According to PET-OMAD-S (machine-learned potential), CaLaPtSi (space group Pm) has a shear modulus (Hill average) of 22.51 GPa, a Young's modulus (Hill average) of 60.70 GPa, a highest zone-centre vibration of the computed cell of 316.3 cm⁻¹, an energy of mixing from Ca2PtSi and La2PtSi in the P21/m structure of -10.39 meV/atom, a Poisson's ratio (Hill average) of 0.348 and a longitudinal speed of sound in a polycrystal of 3.748 km/s.

According to PET-OMat-S (machine-learned potential), Fe2CoNiGe8 (space group Immm) has a shear modulus (Hill average) of 51.58 GPa, a Young's modulus (Hill average) of 133.2 GPa, a highest zone-centre vibration of the computed cell of 334.1 cm⁻¹, an energy of mixing from FeCoGe4 and FeNiGe4 in the Cmmm structure of 0.324 meV/atom, a Poisson's ratio (Hill average) of 0.291 and a longitudinal speed of sound in a polycrystal of 5.174 km/s.